Computed values

LAK on r²SCAN geometries predicts that InGaZnO4 (R3m) with Ti on 4% of the In sites (4.9×10²⁰ cm⁻³) (crystal with Ga and Zn in separate layers, periodic array of neutral dopants, at the undoped r2SCAN lattice, no spin-orbit coupling) (remark: the same calculation in HSE06 missed its lab check; the mass is rough, as the band is strongly mixed) has an optical m* for n-type carriers of 0.509 m_0 and an intraband plasma frequency of 1.15 eV.
HSE06 on r²SCAN geometries gives wurtzite CdSe (P63mc) with In on 6.25% of the Cd sites (1.1×10²¹ cm⁻³) (periodic array of neutral dopants, at the undoped r2SCAN+rVV10 lattice, no spin-orbit coupling) (remark: this method missed its lab check; the mass is rough, as the band is strongly mixed) an optical m* for n-type carriers of 0.458 m_0 and an intraband plasma frequency of 1.82 eV.